First-principles data

We ran DFT (LDA) on PtCs2Cl5F (I4mm) and found that its formation energy is -1.9 eV per atom.
We ran MACE-MPA-0 (machine-learned potential) on CsK3 (P4/mmm) and found that its formation energy is 0.0 eV per atom.